Computed values

Formula	Space group	System	Method	Result
Ag4Cd2Al3	R3m	(0001) surface	GGA-PBEsol	surface energy per unit area 0.55 J/m^2
YGaS$_2$	R$\bar{3}$m, No. 166	-	HSE	calculated bandgap energy 1.36 eV